| compound | system | method | remark | result |
|---|---|---|---|---|
| CH3CH2I(ads) → CH2CH2I(ads) + H(ads) on Mo(110) at an I precoverage of 5.3 nm⁻² | lateral cell area: 1.12 nm² | rev-vdW-DF2 | this method missed its lab check on clean surfaces' barriers; the barrier may be too high, as the path starts above the reactants' lowest state; the saddle is mainly another motion than the bond's breaking; further bonds break past the saddle | activation barrier relative to the adsorbed reactant 0.55 eV |
| H2O(ads) → OH(ads) + H(ads) on Rh(211) at a Cl precoverage of 5.6 nm⁻² | lateral cell area: 1.07 nm² | r²SCAN+rVV10//rev-vdW-DF2 | the same calculation in rev-vdW-DF2 missed its lab check on clean surfaces' barriers; the slab's lower magnetic state isn't used | activation barrier relative to the adsorbed reactant 1.23 eV; reverse barrier height, Eb,rev, from products at infinite separation on the surface 0.80 eV; transition-state energy referenced to the vapor-phase reactant 0.31 eV; change in transition-state energy from the clean surface, with both energies relative to the gas 0.46 eV |
| CH3CH(CH3)OH* → CH3CH(CH3)O* + H* on Ru(0001) with 0.6 p-cymene molecules per nm² preadsorbed | 1.59 nm² cell, cymene: p-cymene | RPBE//rev-vdW-DF2 | the reactant is unbound in this method, so this means little | activation barrier relative to the adsorbed reactant 0.80 eV |
| reaction Ni(Me-amd)2* → Ni(Me-amd)* + Me-amd* on Al/Ni-terminated NiAl(110) precovered with 4.9 CN per nm² | 1.64 nm² cell, Me-amd: N,N'-dimethylacetamidinate | RPBE//rev-vdW-DF2 | the saddle has no imaginary mode on a rigid slab; the barrier may be too low, as DFT didn't follow the whole path | activation barrier relative to the adsorbed reactant 0.61 eV |
| reaction N2H4* → 2 NH2* on Ir(111) precovered with 2.5 Me-amd per nm² | 1.61 nm² cell, Me-amd: N,N'-dimethylacetamidinate | optB88-vdW//rev-vdW-DF2 | the same calculation in rev-vdW-DF2 missed its lab check on clean surfaces' barriers | activation barrier relative to the adsorbed reactant 0.41 eV; reverse barrier height, Eb,rev, from products at infinite separation on the surface 1.32 eV |
| the reaction Al(N(CH3)2)Cl* → AlCl* + N(CH3)2* on Al-terminated D023-ZrAl3(110) | - | optB88-vdW//rev-vdW-DF2 | the same calculation in rev-vdW-DF2 missed its lab check | activation barrier relative to the adsorbed reactant 0.91 eV |
| loss of SiH3 from adsorbed SiH3N(CH3)2, giving N(CH3)2* and SiH3*, on Si-terminated NbSi2(10-12) already carrying 3.9 CH3O per nm² | lateral cell area: 1.53 nm² | rev-vdW-DF2 | this method missed its lab check on clean surfaces' barriers; an adsorbed state may be short-lived; only an estimate, as no saddle converged; further bonds break past the saddle | activation barrier relative to the adsorbed reactant 0.14 eV |
| the reaction SiI3OCH(CH2N(CH3)2)(CH3)* → SiI2OCH(CH2N(CH3)2)(CH3)* + I* on Ni/Si-terminated NiSi(010) (axes b < a < c) | - | rev-vdW-DF2 | this method missed its lab check; the surface itself rearranges; it probably has a faster way to split | activation barrier relative to the adsorbed reactant 0.19 eV |
| CH3C(ads) → CH2C(ads) + H(ads) on RuAl(110) with mixed Al/Ru termination | - | rev-vdW-DF2 | this method missed its lab check | activation barrier relative to the adsorbed reactant 0.63 eV |
| step P(CH3)3* → P(CH3)2* + CH3* on the θ phase of CuAl2, (101) facet, Al/Cu-terminated | - | rev-vdW-DF2 | this method missed its lab check | activation barrier relative to the adsorbed reactant 1.80 eV; transition-state energy referenced to the vapor-phase reactant 0.58 eV |
| the reaction CH3C(C)NC(CH2)NC(CH2)CH2* → CH3C(C)NCCH2* + CH2C(CH2)N* on Al/Cu-terminated η2-CuAl(001) (axes b < c < a) | - | rev-vdW-DF2 | this method missed its lab check | activation barrier relative to the adsorbed reactant 1.23 eV |